Calculated properties

Mg4VO5 in I4/m, (001) surface; r2SCAN+U; γ_surf 1.1 J m-2